Simulation summary

formula & symmetry & theory & result \\
\hline
VRuN₂ & P6̄, #174 & DFT (PBEsol) & density 7.772 g cm⁻³; mean NN distance 1.964 angstrom; a-axis length 4.967 angstrom; c 5.400 angstrom; average V-site bond length (6 nearest neighbors) 2.038 angstrom \\
HfMo₅N₆ & P6̄m2, #187 & DFT (PBEsol) & density 10.18 g cm⁻³; mean NN distance 2.144 angstrom; a-axis length 2.921 angstrom; c 16.39 angstrom; average Mo-site bond length (6 nearest neighbors) 2.150 angstrom \\